4H-silicon carbide, Zr on the Si site, 4H stacking, uncharged defect on the k site of the Si sublattice, mean over directions by r²SCAN + T-matrix and Boltzmann transport (remark: this method missed its lab check) → threshold defect concentration (10% decrease in lattice thermal conductivity κ_lat, 300 K) 1.4e+18 cm⁻³, threshold defect concentration (50% decrease in lattice thermal conductivity κ_lat, 300 K) 4.7e+19 cm⁻³
zinc-blende InP (F-43m), interstitial Mg, charge +2, no free-carrier scattering by HSE06 (partly with r²SCAN force constants) + T-matrix and Boltzmann transport (remark: the same calculation in r2SCAN missed its lab check on dopants that give free carriers; the defect's scattering is probably a little low) → threshold defect concentration (10% decrease in lattice thermal conductivity κ_lat, 300 K) 5.9e+18 cm⁻³, threshold defect concentration (50% decrease in lattice thermal conductivity κ_lat, 300 K) 8.3e+19 cm⁻³
silicon-I, interstitial Au, charge state +1, free-carrier scattering neglected by PBEsol (partly with r²SCAN force constants) + T-matrix and Boltzmann transport (remark: the same calculation in r2SCAN missed its lab check on dopants that give free carriers; from a small supercell, whose images affect the defect strongly; rough, as an atom is too loosely held to be harmonic) → threshold defect concentration (10% decrease in lattice thermal conductivity κ_lat, 300 K) 1.4e+18 cm⁻³, threshold defect concentration (50% decrease in lattice thermal conductivity κ_lat, 300 K) 3.8e+19 cm⁻³
cubic diamond (carbon), Pd on a lattice site, charge state +1, 1 unpaired electron, free-carrier scattering neglected by HSE06 (partly with r²SCAN force constants) + T-matrix and Boltzmann transport (remark: the same calculation in r2SCAN missed its lab check on dopants that give free carriers; leaves out scattering by the defect's spin or reorientation; rough, as its spin state depends on the k-points) → threshold defect concentration (10% decrease in lattice thermal conductivity κ_lat, 300 K) 1e+18 cm⁻³, threshold defect concentration (50% decrease in lattice thermal conductivity κ_lat, 300 K) 1.4e+19 cm⁻³
β-gallium oxide, N on the O site, 3-coordinated O site shared by two Ga tetrahedra, net charge +1, nitrogen shifted off the lattice site, phonon–carrier scattering omitted, orientation-averaged by PBEsol (partly with r²SCAN force constants) + T-matrix and Boltzmann transport (remark: the same calculation in r2SCAN missed its lab check on dopants that give free carriers; the defect's scattering is probably a little low) → threshold defect concentration (10% decrease in lattice thermal conductivity κ_lat, 300 K) 9.2e+19 cm⁻³
corundum (alumina), interstitial Zn, charge state +2, free-carrier scattering neglected, directionally averaged by r²SCAN + T-matrix and Boltzmann transport (remark: this method missed its lab check on dopants that give free carriers; the defect's scattering is probably a little low) → threshold defect concentration (10% decrease in lattice thermal conductivity κ_lat, 300 K) 2.6e+19 cm⁻³, threshold defect concentration (50% decrease in lattice thermal conductivity κ_lat, 300 K) 4.2e+20 cm⁻³
tetragonal rutile tin dioxide, W on the Sn site, charge state +2, free-carrier scattering neglected, directionally averaged by r²SCAN + T-matrix and Boltzmann transport (remark: this method missed its lab check on dopants that give free carriers; the defect's scattering is probably a little low; the change in the bonds probably reaches beyond the atoms calculated) → threshold defect concentration (10% decrease in lattice thermal conductivity κ_lat, 300 K) 1.9e+19 cm⁻³, threshold defect concentration (50% decrease in lattice thermal conductivity κ_lat, 300 K) 3e+20 cm⁻³
cubic boron nitride (BN) (#216), C on the B site, neutral charge state with 1 unpaired electron by HSE06 (partly with r²SCAN force constants) + T-matrix and Boltzmann transport (remark: the same calculation in r2SCAN missed its lab check; leaves out scattering by the defect's spin or reorientation) → threshold defect concentration (10% decrease in lattice thermal conductivity κ_lat, 300 K) 2.2e+19 cm⁻³, threshold defect concentration (50% decrease in lattice thermal conductivity κ_lat, 300 K) 3.4e+20 cm⁻³